Calculated properties

CCHCHC on O-precovered Ru(0001) (9.8 O/nm²), surface cell area 1.02 nm² | rev-vdW-DF2 | shortest C–Ru bond length between adsorbate and surface: 1.99 Å | longest C–C bond in the adsorbed species: 1.44 Å | r(C–H) within the adsorbate: 1.09 Å
interstitial O in amorphous Ga2O3, at a site where it rests at charge 0 as a peroxide ion, with O bonded to Ga at 1.92 Å, Ga at 2.08 Å, and O bonded to Ga at 1.89 Å, Ga at 2.10 Å | HISS (remark: a learned potential made the glass; not checked against measurements, and a related check on crystals missed; a single hole may be bound too weakly; one site in one model) | E_CBM - E(0/−1): 1.82 eV | E(0/−1) - E_VBM: 2.91 eV
Al(C2H5)3 adsorbed on Al-terminated RuAl(100) precovered with 1.9 tmm per nm², 1.07 nm² cell, tmm: trimethylenemethane | rev-vdW-DF2 | net adsorbate charge (Bader partitioning of the electron density): -0.36 e | adsorption-induced work function shift Δφ: -0.15 eV | highest-frequency harmonic mode of the adsorbate: 3010 cm⁻¹
InGaZnO4 in a low-density amorphous state at 5.53 g/cm³, O atom (bonded to 1 In, 1 Ga and 2 Zn at 1.89 to 2.17 Å), defect-free, melt-quenched sample 3 | r²SCAN with semicore states (remark: such values missed their lab check; a learned potential made the glass) | ¹⁷O QCC (C_Q): 2.54 MHz
H_i defect in amorphous In-Zn oxide, cation ratio In:Zn = 1:2, sample #6 (156 atoms), Fermi level at the CBM, relative to ½H2 | hybrid DFT (HSE06) (remark: a learned potential made the glass; not checked against measurements) | formation energy E^f[X^q] of the lowest-energy site, q = +1: -1.18 eV | defect formation energy at the lowest-energy site (q = -1, only the hydride counted for q = -1): 0.72 eV
benzene adsorbed on hydroxylated monoclinic HfO2(-111), with 2.3 terminal OH and 2.3 bridging OH per nm², coverage 0.76 per nm², intact | RPBE-D3//r²SCAN+rVV10 (remark: not checked against measurements) | adsorption energy, negative when adsorption is favourable: -0.64 eV
bare Rh(111), S atom (in C4H9S; bonded to C, and to 3 Rh of the surface) of reacted BuSH (split into C4H9S (on Rh) and H (on Rh)), coverage 1.01 per nm² | r²SCAN ΔSCF on r²SCAN+rVV10 geometries (remark: its lab check passed, but had no case like this; other products may be lower) | binding energy of the S 2p3/2 photoemission line (zero at the Fermi level, calibrated using one measured line): 162.83 eV
gaseous PH2(NHtBu), name: (tert-butylamino)phosphine | r²SCAN-D4//ωB97X-D3(BJ) (remark: not checked against measurements) | ionisation energy (vertical): 8.68 eV | AIE: 7.63 eV
gas-phase dipolar dissociation e⁻ + IrH(CO)4 → IrH(CO)3⁻ + CO⁺ + e⁻ | ωB97M-V//ωB97X-D3(BJ) (remark: not checked against measurements) | 0 K thermochemical threshold energy: 14.02 eV
dimer-reconstructed Si(100)-(2×1) surface with each dimer atom capped by one H, etch step (*Ge)2(*GeH)SiF + HF(g) → (*Ge)2SiF2 + *GeH2 (HF breaking the Si-Ge dimer bond; Ge in place of three of the site's Si neighbours), 1.18 nm² surface cell | ωB97M-V//r²SCAN+rVV10 (remark: not checked against measurements) | adsorption energy before reaction (negative if bound): -0.30 eV | E(product) − E(separated reactants): -1.48 eV
gas-phase ion-pair formation e⁻ + SiH2(vinyl) → SiH2⁻ + C2H3⁺ + e⁻ | CCSD(T)//ωB97X-D3(BJ) (remark: not checked against measurements) | 0 K thermochemical threshold energy: 10.71 eV
Mo(110) with 0.9 I/nm² on the terrace, etch step *Mo + *I → MoI(g) (the Mo is an adatom, and takes I from the terrace), 1.12 nm² surface cell | r²SCAN+rVV10 | ZPVE correction to the reaction barrier: -0.01 eV